compound & case & theory & remark & result \\
\hline
(010) surface of fluorinated β-Ga$_2$O$_3$, 11.6 F atoms/nm² & ligand transfer F* + SiBr(CH3)3 → Br* + SiF(CH3)3, which hands Br to a top Ga atom (originally bonded to 3 F and 2 O), simulation cell with a 1.37 nm² cross-section parallel to the surface & HSE06-D3(BJ)//r2SCAN+rVV10 & not checked against measurements; the surface is metastable, as it has a lower form & ΔE of the deepest bound state found vs. the separated reactants -2.17 eV \\
ScF$_3$(100) at its fivefold site & ligand transfer F* + Hacac → acac* + HF, which hands acac to a top Sc atom (originally bonded to 5 F), simulation cell with a 1.62 nm² cross-section parallel to the surface & RPBE//r2SCAN+rVV10 & not checked against measurements & ΔE of the deepest bound state found vs. the separated reactants -0.93 eV; energy of the separated products relative to the most strongly bound state found 0.80 eV \\